Simulation summary

Crystal, Space group, Functional, Result
Ca3As2, P-3m1, r2SCAN+rVV10, theoretical band gap 1.47 eV
(001)-oriented LiMoO2 surface, I41/amd, r2SCAN+U, ionization potential 3.38 eV
MnCoIr2, P63/mmc, r²SCAN, volume 13.5 Å³ per atom
Pa2AsS, R-3m, r²SCAN, formation energy -1.48 eV per atom